Computed values

Crystal; Space group; System; Functional; Mean nearest-neighbour distance [Å]; Slab thickness between the outermost nuclei [Å]; Separation of the closest pair of atoms [Å]
V; Im-3m; (111) surface, 3.4 Å film; DFT (r2SCAN); 2.259; 2.081; 2.081
AgPbAsS3; P21/c; (001) surface, 10.8 Å film; hybrid DFT (HSE06); 2.394; 9.633; 2.222
Ga3ZnY3Ge2; No. 189; (10-10) slab, 12.2 Å thick layer; DFT (r2SCAN); 2.709; 10.78; 2.567
SrAu2In; P63/mmc; (10-10) surface, 4.1 Å film; DFT (r2SCAN); 2.921; 2.679; 2.900
TaLaGe; No. 129; (100) slab, 10.1 Å thick layer; DFT (r2SCAN); 2.819; 8.525; 2.633
SrPd2Al; R-3m; (10-10) surface, 10.0 Å film; DFT (r2SCAN); 2.665; 8.614; 2.421
HfTi2V2N5; I4/mmm; (110) surface, 6.3 Å film; DFT (r2SCAN); 2.017; 4.516; 1.894
barium vanadium sulfide (BaVS3); No. 36; (010) slab, 17.1 Å thick layer; DFT-PBEsol; 2.434; 15.34; 2.185
Pd2PtZr; No. 63; (001) slab, 6.9 Å thick layer; DFT (r2SCAN); 2.748; 4.642; 2.709
Ag5Au4; No. 139; (110) slab, 6.1 Å thick layer; DFT (r2SCAN); 2.863; 4.128; 2.855
AgYCa2; No. 99; (110) slab, 7.7 Å thick layer; DFT (r2SCAN); 3.208; 5.460; 2.949
Sc2YN3; No. 63; (100) slab, 17.1 Å thick layer; hybrid DFT (HSE06); 2.114; 15.27; 1.986